Calculated properties

SnGeSi14 (F-43m); HSE06; calculated largest eigenvalue gap in the neighborhood of the Fermi level: 0.774 eV; calculated E_LUMO − E_HOMO: 0.774 eV
Mg2ZnS2Se (Cmc21), (110) surface, 6.0 Å film; HSE06; mean nearest-neighbor separation: 2.340 Å; slab thickness d between the centres of the outermost atoms: 4.452 Å; shortest interatomic distance: 2.256 Å